Calculated properties

DFT (r2SCAN) run on Ag2CoCr2S6 (C2/m) finished: field gradient Vzz (Cr) = 1.78 ×10²¹ V/m², field gradient's asymmetry (Cr) = 0.94, quadrupole coupling size (Cr) = 6.46 MHz, highest NQR line (Cr) = 3.68 MHz
r²SCAN+rVV10 run on C17H14ClNO5 (P-1) finished: mean Bader basin volume (C) = 9.5 Å³, mean Bader basin volume (H) = 6.1 Å³, mean Bader basin volume (O) = 16.8 Å³, mean Bader basin volume (N) = 14.4 Å³, mean Bader basin volume (Cl) = 30.1 Å³
r²SCAN+rVV10 run on MnIrSb6 (C2/m) finished: states at the Fermi level = 0.33 per eV per atom
DFT (r2SCAN) run on ZrVSn (I4/mmm) finished: magnetic moment = 0.00 μB per atom
DFT (r2SCAN) run on BaCa2Pt2 (I4/mmm) finished: field gradient Vzz (Ba) = 12.9 ×10²¹ V/m², field gradient's asymmetry (Ba) = 0.00, quadrupole coupling size (Ba) = 73.9 MHz, highest NQR line (Ba) = 36.9 MHz, field gradient Vzz (Ca) = 0.32 ×10²¹ V/m², field gradient's asymmetry (Ca) = 0.00
r²SCAN+rVV10 run on Cs3Mg2GeBr9 (P-3m1) finished: electron effective mass = 0.35 electron masses
DFT (r2SCAN) run on Sr2Pd4CuGa3 (P-4m2) finished: absorption of a small sphere in water (400 to 700 nm) = 30 μm²/μm³, absorption of a small sphere in water (700 to 1350 nm) = 4.7 μm²/μm³
DFT (r2SCAN) run on Hg2P3Cl (C2/c) finished: gap slope with pressure = -6.6 meV/GPa, calculated gap slope with log volume = 0.35 eV, calculated least direct gap slope with log volume = -1.84 eV, hydrostatic bulk modulus = 53.4 GPa